Calculated properties

compound	space group	case	theory	remark	result
zinc-blende InP	F-43m	Ga on P's site, net spin 1 μB at charge -1 and 0 μB at charge -2	r2SCAN meta-GGA	such barriers missed their lab check, and real ones can be far lower	ΔE_b for electron capture, q = -1 (classical, from potential energy curves along the configuration coordinate) 0.00 eV; Marcus-theory energy barrier to electron capture, initial charge -1 0.00 eV; activation barrier for capture of a hole at charge -2, Marcus model 0.52 eV
SiH2Cl2 adsorbed on the bare a-InGaZnO4 surface (a = amorphous)	-	0.86 intact molecules per nm²	RPBE-D3//r2SCAN+rVV10	not checked against measurements; one small patch, and a learned potential made the glass; at best metastable, as a reacted form is lower in r2SCAN+rVV10	adsorption energy, defined as E(adsorbate/surface) − E(surface) − E(free adsorbate) -0.75 eV
reaction Ta(CH3)3Cl2(g) + 4 [Al(CH3)2Cl]2(g) → Al3Ta(s) + 5 Al(CH3)Cl2(g) + 14 CH3(g)	-	-	ωB97M-V with measured sublimation enthalpies and rev-vdW-DF2's formation energy of the solid	this method missed its lab check	ΔH(298 K) of reaction 27.86 eV
wurtzite AlN with 4.17% Zn and 4.17% Ge on the cation sublattice	-	zero pressure, one Al44Zn2Ge2N48 SQS	r2SCAN meta-GGA	the same calculation in r2SCAN+rVV10 missed its lab check	ε∞ (E ⊥ c) 4.29; high-frequency dielectric constant parallel to the c axis 4.48
amorphous oxide with a metal composition of In:Ga:Zn = 3:1:2	-	O atom (neighbours Zn at 2.01 Å (which has 4 O), In at 2.14 Å (5 O), In at 2.21 Å (6 O), In at 2.23 Å (5 O)), defect-free, melt-quenched sample 4	LAK ΔSCF on r2SCAN geometries	not checked against measurements; a learned potential made the glass	ΔBE(O 1s) relative to the O mean in the defect-free film 0.28 eV
4H-carborundum	-	carbon vacancies, 4H polytype, quasicubic carbon site, +2 charge state, defect density 1 × 10²⁰ cm⁻³, without phonon-electron scattering, orientational average	PBEsol (partly with r2SCAN force constants) + T-matrix and Boltzmann transport	the same calculation in r2SCAN missed its lab check on dopants that give free carriers; the defect's scattering is probably a little low; from a small supercell, whose images affect the defect strongly; a lower structure may have been missed; this charge state may not be the stable one	κ_L (300 K, boundary MFP 20 nm) 23.7 W m⁻¹ K⁻¹; κ_L (300 K, boundary MFP 100 nm) 47.4 W m⁻¹ K⁻¹; κ_L (300 K, boundary MFP 1000 nm) 81.1 W m⁻¹ K⁻¹
gaseous SiH2(hmds)	-	name: (bis(trimethylsilyl)amido)dihydridosilicon	ωB97M-V//ωB97X-D3(BJ)	not checked against measurements	adiabatic electron affinity E_ea 1.51 eV
zincblende gallium(III) arsenide	-	zinc-for-gallium substitution, 1E20 defects/cc, defect charge -1, free-carrier scattering off	PBEsol (partly with r2SCAN force constants) + T-matrix and Boltzmann transport	the same calculation in r2SCAN missed its lab check on dopants that give free carriers; the defect's scattering is probably a little low; the change in the bonds probably reaches beyond the atoms calculated	phonon thermal conductivity at 300 K with defect-induced force-constant changes but no mass difference 32.8 W m⁻¹ K⁻¹
Al(C2H5)F2 adsorbed on Al-terminated RuAl(100)	-	-	detailed balance with unit sticking on RPBE//rev-vdW-DF2	the same calculation in rev-vdW-DF2 missed its lab check on binding energies	log10(k_des/s⁻¹) at 200 °C 0.8; log10(k_des/s⁻¹) at 300 °C 3.9; log10(k_des/s⁻¹) at 400 °C 6.0
amorphous oxide with a metal composition of In:Ga:Zn = 3:1:1	-	O atom (bonded to 3 In and 1 Ga; 3.77 Å from the defect) at interstitial H (charge +1; as a hydroxyl; nearest metals Zn at 2.4 Å, In at 2.6 Å, Ga at 2.7 Å, In at 3.1 Å and In at 3.1 Å)	r2SCAN meta-GGA	not checked against measurements; a learned potential made the glass; without the cell's charged background, about 0.2 eV higher per unit of positive charge; with the core hole its sign may differ	ΔE_B(O 1s, initial state) with respect to the pristine-film O average 0.01 eV; O 1s binding energy shift in the initial-state approximation, relative to the same atom without the defect 0.00 eV
gas-phase reaction CH3OH → HCHO + H2	-	-	PBE0-D3(BJ)	not checked against measurements	molar reaction enthalpy at 298 K 108.5 kJ mol⁻¹; ΔS_rxn (298 K, 1 bar) 111 J/(mol K)
amorphous oxide with a metal composition of In:Ga:Zn = 1:1:4	-	O atom (bonded to 2 In, 1 Ga and 1 Zn at 1.89 to 2.37 Å), defect-free, melt-quenched sample 3	HSE06 on r2SCAN geometries	such values missed their lab check; a learned potential made the glass	nuclear quadrupole coupling constant C_Q of ¹⁷O -1.69 MHz
clean AlAs(110)	-	band of the symmetric C-H stretch of CH3 bonded to C (3 modes per cell) at the reacting site after the step AsH2C(CH3)3(g) → AsHC(CH3)3* + H* (at two bonded surface atoms (bare Al and bare As)), lateral cell size 1.4 nm²	r2SCAN+rVV10	the product may have lower forms	lower end of the band's harmonic frequency range 2973 1/cm; harmonic vibrational frequency of the band's highest mode 2989 1/cm; harmonic wavenumber for polarization perpendicular to the surface 2988 1/cm; harmonic vibrational frequency (E ∥ surface) 2979 1/cm
tungsten monocarbide	P-6m2	silicon diffusion via vacancies, substituting for W, as a complex with a vacant W site	r2SCAN meta-GGA	-	Bader charge on Si at the saddle point 1.94 e; m_Si at the TS 0.0 Bohr magnetons; relaxation volume ΔV_rel at the transition state 0.0 Å³; d_min(Si-C) at the TS 2.07 angstrom; d_min(Si-W) at the TS 2.57 angstrom
Al2O3/Al0.25Ga0.75N(0001) interface	-	Al atom (bonded to 2 O at 1.79 to 1.94 Å and 2 N at 1.87 to 1.89 Å; 2.0 Å from the defect's centre; 0.8 Å into the Al0.25Ga0.75N from the interface at the Ga face (0001) of Al0.25Ga0.75N) at an N vacancy (charge +3; 1.5 Å into the Al0.25Ga0.75N from the interface at the Ga face (0001) of Al0.25Ga0.75N) in a stack	PBEsol ΔSCF on HSE06 geometries	atoms' shifts narrowly missed their lab check; one small model of the interface; the glass has partly ordered; includes a wider rearrangement of the stack; atoms move off their sites; the frozen core made Al's shifts 12% off in test molecules; not converged with the cell's size	Al 2p XPS chemical shift relative to the average binding energy inside defect-free Al0.25Ga0.75N 1.65 eV; initial-state (IS) core-level shift ΔE_IS of Al 2p, with the mean binding energy inside the defect-free Al0.25Ga0.75N taken as zero 1.40 eV
CoSi2	Fm-3m	free-standing 1.23 nm thick (111) film, 12 atomic layers, both faces Si-terminated and cut 0.77 Å above the next Co layer, with 8.2 Cl atoms/nm² adsorbed in an ordered layer on the top face, 300 K, current along [1-21]	RPBE on rescaled r2SCAN geometries	not checked against measurements	ballistic conductance per unit width at E − E_F = -0.2 eV 12.5 G₀/nm; ballistic conductance per unit width at E − E_F = -0.1 eV 12.0 G₀/nm; ballistic conductance per unit width at E − E_F = +0.1 eV 9.65 G₀/nm; ballistic conductance per unit width at E − E_F = +0.2 eV 8.44 G₀/nm